At the PET-MAD, on structures that it relaxed and DFT didn't level, the (100) face of Li2ZnSnO4 [I-4m2, tetragonal] (remark: on (100), with the saddle 0.29 eV below the gas) shows a dissociative adsorption barrier of gas-phase NH3 (MLIP, on MLIP-relaxed structures) of 0.00 eV.